Within ωB97M-V/C-PCM//B3LYP-D4, HF attack on a Si(GeH3)2(OH)-GeH3 cluster representing SiGe with Si–Ge bond rupture in aqueous medium (3 additional explicit water molecules, 1 M etchant, associative mechanism) (remark: this method missed its lab check; in ωB97M-V/SMD it lies below a neighboring minimum, so is no barrier from that side) is found to have a free energy of activation from the separated reactants to the first transition state at 25 °C (Si–F bond formation with 2 hydrogen transfers) of 66.6 kJ/mol and a relative free energy of TS3 (2 H transfers, 25 °C, isolated reactants = 0) of 66.2 kJ/mol.

Ruthenium replacing zirconium in monoclinic zirconium(IV) oxide (space group P21/c) (total spin moment of 3 μB in the +1 charge state and 2 μB in the 0 charge state) was studied in r²SCAN (remark: the host also self-traps holes; such values missed their lab check), where its emission linewidth at 0 K for hole capture by the 0 charge state equals 0.47 eV.

the Al–Cr pair (neutral atoms, isolated) (lowest state found, impact parameter b = 0, vs. Ecm) was studied in scalar-relativistic MP2 (remark: not checked against measurements), where its distance of closest approach at 1 eV equals 1.950 angstrom, its distance of closest approach at 3 eV equals 1.772 angstrom, its distance of closest approach at 300 eV equals 0.656 angstrom, its distance of closest approach at 1000 eV equals 0.4324 angstrom and its distance of closest approach at 3000 eV equals 0.2831 angstrom.

Within HSE06-D3(BJ)//r2SCAN+rVV10, the etch step (*Si)2(*SiF)SiF + CF2(g) → (*Si)2SiF-CF2-*SiF (CF2 inserting into the Si-Si dimer bond) on F-Si(100) surface (2×1, 1 F on each dimer atom) (1.18 nm² supercell) (remark: its k-points omit Γ, so the gap may be too wide) is found to have a calculated E_gap (thin slab, incl. surface states, before reaction) of 1.88 eV, a slab valence band maximum (VBM) including surface states, relative to vacuum, before reaction of -7.12 eV, a vacuum-aligned LUMO level of the starting slab of -5.24 eV, a calculated thin-slab band gap including surface states at the transition state of 1.89 eV and a calculated HOMO–LUMO gap of the thin slab with the reaction products adsorbed, including surface states of 1.96 eV.